Crystal  System  Functional  C-H separation at the saddle point for the dissociating bond [angstrom]  Magnitude of the imaginary frequency at the transition state in the rigid-slab approximation [cm-1]  net Bader charge of the adsorbate at the transition state [e]  Zero-point energy correction to the forward activation energy [eV]
the reaction CH3CH(CH3)OH* → CH3CH(CH2)OH* + H* on Ru(0001)  -  rev-vdW-DF2  1.52  944  -0.12  -0.15
reaction Mo(acac)* → Mo(CH3C(O)CHC(CH2)O)* + H* on Mo(321)  acac: acetylacetonate  rev-vdW-DF2  1.41  852  -1.28  -0.13